Calculated properties

rev-vdW-DF2 predicts that the reaction HI* → H* + I* on Ir(111) precovered with 1.9 hfac per nm² (1.61 nm² cell, hfac: hexafluoroacetylacetonate) (remark: this method missed its lab check on clean surfaces' barriers; the saddle is mainly another motion than the bond's breaking) has an intrinsic activation energy of the surface step, from the adsorbed reactant of 0.06 eV and a reverse Ea relative to isolated adsorbed products of 1.65 eV. optB88-vdW//rev-vdW-DF2 predicts that the step Ru(acac)2(CO)2* → Ru(acac)(CO)2* + acac* on an Ru(10-15) slab carrying 8.9 preadsorbed H per nm² (1.69 nm² cell, acac: acetylacetonate) (remark: the same calculation in rev-vdW-DF2 missed its lab check on clean surfaces' barriers; the barrier may be too high, as the path starts above the reactants' lowest state; DFT didn't follow the whole path) has an intrinsic activation energy of the surface step, from the adsorbed reactant of 0.67 eV.